DFT results

[HSE06] diamond cubic Si (Fd-3m), interstitial Ge, charge +1, spin 1/2, about C3v symmetry, nucleus: Si with 4 Si at 2.36 Å, 6.75 Å from the atom with the most spin (remark: this charge is never the stable one; probably depends on the cell's size): local spin population from Voronoi analysis = 0.005 electrons, atomic s spin population ρs (PAW sphere) = 0.001 electrons, spin-up minus spin-down p occupation in the atom's PAW sphere = 0.001 electrons